DFT results

- MnGe2 (manganese germanide) (I4/mcm): PBEsol+DMFT largest persistent d-electron local moment in the paramagnet 1.168 μ_B, largest equal-time local magnetic moment of any d shell 2.198 μ_B, quasiparticle mass renormalization 2.452
- Bi5GeS5 (C2/m): WC calculated Eg 0.00 eV
- La3Si2C2 (I4/mmm): GGA-PBEsol bulk elastic modulus 79 GPa
- Ag4TeS5 (I4/m): r²SCAN average volume per atom 19.4 Å³/atom
- Ca2CuO3 (calcium copper oxide) (Immm), at 20 GPa: PBEsol+DMFT largest persistent d-electron local moment in the paramagnet 0.277 μ_B, largest equal-time local magnetic moment of any d shell 0.811 μ_B, quasiparticle mass renormalization 2.459
- Sb4S3Se3, two-dimensional (2D) nanosheet: HSE06@PBE calculated Eg^dir 1.890 eV
- Cs4Mg2Cd2Sb3P (Fmm2), at 1.5 GPa: r²SCAN hole effective mass (harmonic mean over directions) 0.444 m0
- Ti-Co-Al compound TiCo4Al3 (P4/mmm), +2.4% biaxial strain in the (110) plane, other dimensions held: r²SCAN strain energy per atom 17.60 meV per atom, direction-averaged in-plane stress σip (positive for tension) 9.907 GPa
- Ag2Si3 (silver silicide) (P-3m1): r²SCAN mass density 5.384 g/cc, avg. NN distance rNN 2.518 Å, unit-cell edge length a 3.692 Å, lattice parameter c 7.838 Å, mean distance d_avg of the 7 nearest atoms from the Ag site 2.756 Å
- AuHg2InS4 (gold mercury indium sulfide) (Cm): r2SCAN0 calculated Eg 0.78 eV
- Ti-Ta-Fe-Co compound TiTaFeCo (F-43m), -1% biaxial strain in the (001) plane: r2SCAN+SOC net magnetization 0.46 Bohr magnetons per atom
- InSe2 (indium selenide) (P1): LAK calculated Eg^dir 1.116 eV